Mn2FeNiN (space group P4/mmm) was studied in r²SCAN, where its mean Bader charge on manganese atoms equals 0.81 e, its mean Bader charge on iron atoms equals 0.61 e, its mean Bader charge on nickel atoms equals -0.59 e and its mean Bader charge on nitrogen atoms equals -1.64 e.

Within r2SCAN+U, MgFeVP₄O₁₄ (space group P1, #1) is found to have an oxygen 2p occupation number per atom of 5.1 and a VBM-referenced center of mass of the occupied O 2p partial DOS of -4.45 eV.

Fe₄HfP₁₂ (space group Im3̄, #204) was studied in r²SCAN, where its electric field gradient Vzz at Hf equals 0.00 ×10²¹ V/m², its electric field gradient Vzz at Fe equals 4.48 ×10²¹ V/m², its asymmetry parameter of the electric field gradient at Fe equals 0.00, its electric field gradient Vzz at P equals -6.12 ×10²¹ V/m² and its asymmetry parameter of the electric field gradient at P equals 0.59.

Cu₂SiS₃ (space group Cmc2₁, #36) was studied in r²SCAN, where its average electron effective mass equals 0.64 mₑ.

ZrMo3B2C2 (space group Amm2) was studied in r²SCAN, where its mean interband ε″ (800–2500 nm) equals 42.

BaI2·2H2O (space group C2/c) was studied in HSE, where its calculated energy band gap equals 4.81 eV.

Within r²SCAN, Zn₄PtCa₂Ge₃ (space group P4̄m2, #115) is found to have a σ_abs/V for a small spherical nanoparticle in water at λ = 400–700 nm of 12 μm²/μm³ and a σ_abs/V for a small spherical nanoparticle in water at λ = 700–1350 nm of 8.1 μm²/μm³.

Within HSE, RuCs₂Te₃O₁₂ (space group R3̄m, #166) is found to have a calculated direct gap Eg^dir of 2.15 eV.

Within r2SCAN+U shifted to the HSE06 gap, CrO₅P (space group Cc, #9) is found to have a 589 nm refractive index along an indicatrix axis inclined at 25° to a of 1.89, a principal index of refraction at λ = 589 nm with vibration direction 35° from c of 1.95 and a refractive index at 589 nm for light polarized along b of 1.97.

Within r²SCAN, L21 InAg₂Er is found to have a Drude plasma frequency of 5.18 eV, an rms band velocity at the Fermi level of 7.86 ×10⁵ m/s and a resistivity–mean free path product (ρλ) of 15.6 ×10⁻¹⁶ Ω m².

Ga₂CoY (space group Pnma, #62) was studied in r²SCAN, where its Drude plasma frequency equals 2.54 eV, its rms band velocity at the Fermi level equals 2.88 ×10⁵ m/s, its resistivity–mean free path product (ρλ) equals 23.0 ×10⁻¹⁶ Ω m², its minimum plasma energy ħω_p equals 1.53 eV, its ωp,max equals 3.38 eV and its ρλ product along the best axis equals 13.0 ×10⁻¹⁶ Ω m².

Within r2SCAN+rVV10 shifted to the HSE06 gap, AuPaBr6 (space group P-1) is found to have a n(0) of 2.08, an optical dielectric constant of 4.33, a n(589 nm) of 2.20, a birefringence Δn at long wavelengths of 0.153, a Δn at 589 nm of 0.189 and an Abbe value of 8.2.

Within r2SCAN+rVV10, SrNa₄As₂ (space group R3̄m, #166) is found to have a heat of formation of -0.73 eV atom⁻¹.

C₁₂H₁₂N₂O₂ (space group P2₁/c, #14) was studied in r2SCAN+rVV10, where its average electron effective mass equals 1.70 mₑ.

Within r²SCAN, AuP₃ (space group Pmmn, #59) is found to have a Bader volume averaged over Au sites of 23.7 Å^3 and a Bader volume averaged over P sites of 18.0 Å^3.

Within r²SCAN, Au₆Ba₂Ge (space group P3̄m1, #164) is found to have a C11 of 81.2 GPa, a C12 of 57.5 GPa, a C13 of 60.3 GPa, a C33 of 113 GPa, a C44 of 23.4 GPa and a C14 of 3.2 GPa.

Within r2SCAN+rVV10, ordered K₀.₅Li₀.₅IBr₃ (space group P1, #1) is found to have an electric field gradient Vzz at K of 0.99 ×10²¹ V/m², an asymmetry parameter of the electric field gradient at K of 0.72, a K NQCC (absolute value) of 1.44 MHz, a position of the highest-frequency peak in the potassium NQR spectrum of 0.780 MHz, an electric field gradient Vzz at Li of -0.09 ×10²¹ V/m² and an asymmetry parameter of the electric field gradient at Li of 0.41.

Within r²SCAN, ZnSrOSe (space group P6₃mc, #186) is found to have an average electron effective mass of 0.22 mₑ.

Ag₂AcBS₄ (space group I222, #23) was studied in HSE, where its calculated direct gap Eg^dir equals 1.53 eV, its calculated band gap in the presence of spin-orbit coupling equals 1.54 eV and its calculated SOC-corrected minimum direct gap equals 1.54 eV.

PtNi₁₂Ge₃ (space group P4/mmm, #123) was studied in r²SCAN, where its cell volume per atom equals 11.3 Å3/atom.

Tl2BaTa2O7 (space group I4/mmm) was studied in r²SCAN, where its cell volume per atom equals 15.5 Å3/atom.

GaNi₂Ac₃O₉ (space group P3̄m1, #164) was studied in r2SCAN+U, where its modulus of the Ni atomic spin moment with SO coupling equals 1.21 μB and its net spin magnetisation including spin-orbit coupling equals 2.00 μB per formula unit.

Within r²SCAN, CrAgGeSe₃ (space group Cmcm, #63) is found to have a Pugh's ductility index (B/G) of 2.03, a longitudinal sound velocity of 3.66 km/s, a sound velocity vT (shear mode) of 2.00 km/s, a Debye velocity of 2.23 km/s, a Debye temperature θD of 237 K and a minimum lattice thermal conductivity of 0.54 W/(m·K).

In₃Pd₄CaBa₂ (space group P4̄m2, #115) was studied in r²SCAN, where its Fermi-level DOS projected onto Ba 5d orbitals (per eV per Ba atom) equals 0.66, its Fermi-level DOS projected onto Ca 3d orbitals (per eV per Ca atom) equals 0.38, its Fermi-level DOS projected onto Pd 4d orbitals (per eV per Pd atom) equals 0.21, its Fermi-level DOS projected onto In 5s orbitals (per eV per In atom) equals 0.076 and its Fermi-level DOS projected onto In 5p orbitals (per eV per In atom) equals 0.81.

The 155Gd Mössbauer spectrum of InNiGd (space group P6̄2m, #189) was studied in r²SCAN, where its δ(Gd) relative to the SmPd₃ source equals 0.33 mm/s, its Mössbauer quadrupole coupling of gadolinium equals -0.98 mm/s, its electric field gradient Vzz at Gd equals -2.23 ×10²¹ V/m² and its asymmetry parameter of the electric field gradient at Gd equals 0.61.

Within r2SCAN+rVV10, Al₂Ba₃S₆ (space group C2/c, #15) is found to have an electric field gradient Vzz at Al of 1.90 ×10²¹ V/m², an asymmetry parameter of the electric field gradient at Al of 0.78, an Al NQCC (absolute value) of 6.74 MHz and a position of the highest-frequency peak in the aluminum NQR spectrum of 1.85 MHz.

Within r²SCAN, AuTa₂C (space group P6₃/mmc, #194) is found to have a reflectance (λ = 450 nm) of 45 %, a reflectance (λ = 550 nm) of 48 %, a reflectance (λ = 633 nm) of 54 % and a reflectance (λ = 650 nm) of 55 %.

VFe₃Li₂O₈ (space group R3̄m, #166) was studied in r2SCAN+U, where its average electron effective mass equals 8.10 mₑ.

Ga₂Zn₃Ba₃ (space group Cmcm, #63) was studied in r²SCAN, where its ε2^inter(0.5 eV) equals 44, its ε2^inter(0.75 eV) equals 29, its ε2^inter(1 eV) equals 25, its ε2^inter(1.25 eV) equals 21, its ε2^inter(1.5 eV) equals 18 and its ε2^inter(2 eV) equals 12.

ordered YCuGe₀.₅Si₀.₅ (space group P6̄m2, #187) was studied in r²SCAN, where its germanium 4p occupation number per atom equals 3.5, its occupied Ge 4p band center relative to the Fermi level equals -2.72 eV, its silicon 3p occupation number per atom equals 3.5 and its occupied Si 3p band center relative to the Fermi level equals -2.70 eV.

Ca4CmO(BO3)3 (space group Cm) was studied in r²SCAN, where its density of states effective mass for electrons equals 1.7 mₑ, its conduction-band effective DOS at room temperature equals 5.7e+19 cm⁻³, its energy of the next same-spin conduction band above the lowest conduction band equals 0.05 eV, its effective mass of holes equals 25 mₑ, its density of states effective mass of holes equals 15 mₑ and its valence-band effective DOS at room temperature equals 1.4e+21 cm⁻³.

Within r²SCAN, MgCu₆O₈ (space group Fm3̄m, #225) is found to have a C11 of 206 GPa, a C12 of 120 GPa and a C44 of 37.3 GPa.